orthorhombic In1 Sr2 (Pnma) by r²SCAN -> modulus of rigidity (G) 12 GPa, Young modulus 30 GPa
NbMo2Al (Ama2) by r²SCAN -> modulus of rigidity (G) 111 GPa, Young modulus 283 GPa
ScHS (P213) by r²SCAN -> modulus of rigidity (G) 43 GPa, Young modulus 107 GPa
TaNbN2 (P-6m2) by r²SCAN -> modulus of rigidity (G) 244 GPa, Young modulus 593 GPa
tetragonal Al7 Li1 (P4/mmm) by r²SCAN -> modulus of rigidity (G) 43 GPa, Young modulus 109 GPa
hexagonal tungsten dioxide (WO2) (P63/mmc) by r2SCAN+rVV10 -> modulus of rigidity (G) 70 GPa, Young modulus 175 GPa
rhombohedral trifluorosulfonium tetrafluoroborate ((SF3)(BF4)) (R3) by optB86b-vdW -> modulus of rigidity (G) 3.1 GPa, Young modulus 8.2 GPa
rhombohedral O2 Pr1 Rb1 (R-3m) by r2SCAN+rVV10 -> modulus of rigidity (G) 43 GPa, Young modulus 110 GPa
ScMgSb (P4/nmm) by r2SCAN+rVV10 -> modulus of rigidity (G) 34 GPa, Young modulus 87 GPa
CsAu3In4 (P4/mmm) by r²SCAN -> modulus of rigidity (G) 17 GPa, Young modulus 44 GPa
tetragonal Fe4 Ga1 In1 Ta2 (P4/mmm) by r²SCAN -> modulus of rigidity (G) 94 GPa, Young modulus 236 GPa
monoclinic Ge2 Mn5 O20 Ti3 (P2/m) by r2SCAN+U -> modulus of rigidity (G) 131 GPa, Young modulus 334 GPa